First-principles data

compound  symmetry  method  result
Na2PdCl4  P4/ncc  r2SCAN meta-GGA  energy separation between the two highest valence bands 0.00 eV
orthorhombic Sc$_{3}$CuC$_{4}$  Immm  r2SCAN meta-GGA  average partial charge on scandium by Bader partitioning 1.66 e; average partial charge on copper by Bader partitioning -0.01 e; average partial charge on carbon by Bader partitioning -1.24 e
tetragonal Sc$_{2}$Mg  I4/mmm  r2SCAN meta-GGA  Sc 3d PDOS at E$_{F}$ (states/eV/Sc atom) 0.57
cubic Nb$_{6}$IrAu  Pm$\bar{3}$  r2SCAN meta-GGA  Drude plasma frequency 2.98 eV; root-mean-square Fermi velocity 2.71 ×10⁵ m/s; product of resistivity and mean free path 16.6 ×10⁻¹⁶ Ω m²
orthorhombic La$_{2}$RuIn  Cmcm  r2SCAN meta-GGA  CIE L* 78; a* 0.00; b* 2; CIELAB chroma C* 2
tetragonal MnNiIr$_{6}$  P4/mmm  r2SCAN meta-GGA  unscreened Drude plasma frequency ħω_p 6.13 eV; minimum Drude plasma frequency over polarization directions 5.98 eV; plasmonic quality factor −ε$_{1}$/ε$_{2}$ at 633 nm 0.27; solar absorptance at zero transmittance 25 %; fraction of daylight transmitted by a 10-nm-thick film 8 %; hyperbolic bandwidth 0.00 eV
tetragonal Pu$_{2}$TcIn  P4/mmm  r2SCAN meta-GGA  maximum ρλ over the transport axes 65.2 ×10⁻¹⁶ Ω m²
tetragonal Li$_{4}$MgPt$_{2}$In  P$\bar{4}$m2  r2SCAN meta-GGA  mean Li Bader volume 3.5 Å3; mean Mg Bader volume 7.2 Å3; mean Pt Bader volume 39.8 Å3; mean In Bader volume 23.1 Å3